Calculated properties

Within r2SCAN+rVV10, orthorhombic CsAgO2 in Cmcm, no. 63 is found to have a magnetic moment of 0.00 μ_B/atom. Within PBE, tetragonal beryllium difluoride (BeF2) in I-42d, no. 122 is found to have a magnetic moment of 0.00 μ_B/atom.